With PET-OMAD-S (machine-learned potential), we obtain for LaPt2GaGe (space group I4mm) a formation energy of -0.90 eV per atom.

Calculations on WNb4 (space group P-1) with PBEsol+DMFT yield a largest lasting magnetic moment of any d shell in the paramagnetic regime of 0.083 Bohr magnetons, a largest instantaneous d-shell moment m_inst of 1.732 Bohr magnetons and a quasiparticle mass enhancement 1/Z of 1.092.

Calculations on Zr₂ReRh (space group P4/mmm) with hybrid DFT (HSE06) (remark: without LO-TO splitting) yield a highest phonon wavenumber at q = 0 (without LO–TO splitting) of 284 cm-1.

Calculations on ordered Sc₀.₂₅In₀.₂₅Al₀.₅N (space group I4̄) with DFT (PBEsol) yield a n_∞ (orientational average) of 2.451 and an optical birefringence (extraordinary minus ordinary) of -0.054.

Calculations on FrNa3I4 (space group Cmmm) with TASK (remark: doubtful) yield a hole eff. mass (directional harmonic avg.) of 1.255 m_0.

Calculations on Au₃Zn (space group P6₃/mmc) with PBEsol+SOC yield an electronic density of states near the Fermi level (within about 0.2 eV) of 0.307 states/eV per atom.

Calculations on Ca₂AgInTe₄ (space group I4̄2m) with DFT (r2SCAN) yield a ρ of 4.310 g cm⁻³, an average nearest-neighbor distance of 2.882 Å, a lattice constant a of 6.768 Å, a c lattice constant of 13.68 Å and a ⟨d⟩ from the Ca site to its 4 NNs of 3.047 Å.

Calculations on BaCdPt₂Ga (space group I4̄m2) with SevenNet-l3i5 (machine-learned potential) yield a formation energy of -0.65 eV per atom.